Computed values

Ba7B16O31 in C2; r²SCAN; atomic volume: 13.8 Å3/atom
CuTlO in Cmcm, no. 63; r²SCAN; largest principal effective mass of holes: 13.551 m_0; VB1–VB2 splitting at the VBM: 0.19 eV; average effective mass of the heavier carrier: 1.50 m_0
RbBr3 in P21, no. 4; r²SCAN+rVV10; calculated minimum direct band gap: 2.48 eV
MoMgTe2Br2 in P3m1, no. 156; r²SCAN (remark: or more); m*e along the heaviest axis: 50 m_0
NiHfSb in Pnma, no. 62; r²SCAN; calculated Eg: 0.00 eV
NaZnBi in P4/nmm; PBEsol, fully quasi-harmonic; average linear CTE at 300 K from full quasi-harmonic PBEsol calculations: 35.0 ×10⁻⁶ K⁻¹
BaHBr in P4/nmm; HSE06; calculated Eg: 4.19 eV
Bi2PbS4 in R-3m, no. 166; PBEsol; static dielectric constant ε0: 57.8
ThNCl in P4/nmm, no. 129; HSE06; calculated minimum direct band gap: 3.92 eV
BaB3O6H in P21, no. 4; r²SCAN; magnetization M: 0.00 Bohr magnetons per atom
AlY2 in Pnma, no. 62, wavelength: 633, thickness: 10; PBEsol, for the best-conducting or the mean polarisation; energy of the first plasmon for the polarisation of highest conductivity or averaged over polarisations: 12.58 eV
Li2CdSnTe4 in I-4; r²SCAN+rVV10; magnetization M: 0.00 Bohr magnetons per atom
K2PdBr6 in Fm-3m, temperature: 300, doping: 20; r²SCAN's bands with HSE06+D3's correction to the gap (without spin-orbit coupling); calculated band gap of the band structure used (negative for band overlap): 1.23 eV
BaIn2Br4 in I-42d; r²SCAN+rVV10; magnetization M: 0.00 Bohr magnetons per atom
Mo4Ni3Al5B4 in Pmmm; r²SCAN, quasi-harmonic to first order; r²SCAN orientation-averaged coefficient of linear thermal expansion at 300 K: 8.5 ×10⁻⁶ K⁻¹; mean linear CTE (300–1000 K, r2SCAN): 9.7 ×10⁻⁶ K⁻¹; average Grüneisen parameter at 300 K (r2SCAN): 1.80; constant-volume thermal pressure coefficient at 300 K from the r2SCAN functional: 5.29 MPa/K
InNi2Y2 in Cmmm, no. 65; phonons alone in r²SCAN, at 300 K; r2SCAN electron mean free path at 300 K: 8.6 nm
cristobalite-like GeSe2 in I-42d, no. 122; r²SCAN+D4; ρ: 4.68 g/cc; formation energy with respect to competing phases: -33 meV per atom; vs experiment: GeSe2 (amorphous): density 4.16 g/cm³ (293 K)
InBiPbS3 in P3m1, no. 156; r²SCAN with spin-orbit coupling; r²SCAN band gap including spin–orbit coupling: 0.13 eV
Mg5SrSbAs3 in P3m1, no. 156; r²SCAN+rVV10; atomic volume: 24.1 Å3/atom
Ir3ZrB in Pm-3m, no. 221; r²SCAN; calculated Eg: 0.00 eV
Sr3GeN in Cmcm, no. 63; r²SCAN+rVV10; current spin polarization P (majority minus minority): 0.0 %; root-mean-square band velocity at EF: 5.11 10⁵ m/s; minimum plasma frequency over all directions: 0.33 eV; product of bulk resistivity and electron mean free path: 57.9 10⁻¹⁶ Ω m²; resistivity × electron MFP, best axis: 20.7 10⁻¹⁶ Ω m²; resistivity × electron MFP, worst axis: 637.5 10⁻¹⁶ Ω m²
SrSb2O2S2 in C2/m, no. 12; r²SCAN+rVV10; ρ: 4.65 g/cc; cohesive energy Ec: 4.18 eV per atom
SnSb2Te3I2 in R-3m, no. 166; r²SCAN+rVV10; magnetization M: 0.00 Bohr magnetons per atom
double perovskite NbInCa2O6; r²SCAN; ρ: 5.11 g/cc; formation energy with respect to competing phases: -7 meV per atom; cohesive energy Ec: 5.91 eV per atom
GeSiP2 in P3m1, no. 156; r²SCAN+rVV10; calculated Kane parameter Ep for the transition across the lowest direct bandgap: 1.02 eV
AlPdMgLi in F-43m, no. 216; PBEsol, harmonic; minimum PBEsol ω_opt at Γ (< 0 if imaginary): 176 1/cm; highest zone-centre vibrational frequency in PBEsol neglecting LO–TO splitting: 403 1/cm; min ωph(q) over cell-doubling q (PBEsol, < 0 if imaginary): 88 1/cm; largest imaginary phonon frequency from PBEsol (shown as negative, 0 if none): 0 1/cm; maximum phonon frequency (PBEsol): 419 1/cm; average phonon wavenumber in GGA-PBEsol: 234 1/cm
Te4IBr in C2/m, no. 12; rev-vdW-DF2; magnetization M: 0.00 Bohr magnetons per atom
Zn2CaN2 in P-3m1, no. 164; a calculation of effective masses (r²SCAN on HSE06's structure, without spin-orbit coupling); lowest hole effective mass in any crystal direction: 0.58 m_0; largest principal effective mass of holes: 1.54 m_0; VB1–VB2 splitting at the VBM: 0.00 eV; smallest vertical gap to the next band up among states near the conduction band edge: 2.46 eV; smallest separation ΔE_min to the next band for near-edge hole states: 0.00 eV
Cu3LiS2 in Pn-3m, no. 224; r²SCAN; magnetization M: 0.00 Bohr magnetons per atom
demicheleite-(Br) (BiSBr) in Pnma, no. 62; DD-RSH-CAM with spin-orbit coupling; calculated Eg: 2.36 eV; vs experiment: band gap 1.88 eV (SbSI type)
SnGa2Br4 in C2/m, no. 12; DD-RSH-CAM with spin-orbit coupling; calculated Eg: 2.47 eV
Ba2GeBr6 in P31m, no. 157; r²SCAN; ε_inf: 4.00